crystal & system & functional & remark & gallium-71 quadrupolar coupling C_Q [MHz] \\
\hline
In-Ga-O in the amorphous phase (In:Ga at. ratio 1:5) & Ga atom (bonded to 4 O; 3.55 Å from the defect) at an O vacancy (charge +2; the missing O was bonded to 3 Ga; nearest metals Ga at 2.1 Å, Ga at 2.4 Å, Ga at 3.0 Å, Ga at 3.1 Å and Ga at 3.6 Å) & LAK on r2SCAN geometries & such values missed their lab check; a learned potential made the glass; includes a lasting rearrangement of the glass & 28.2 \\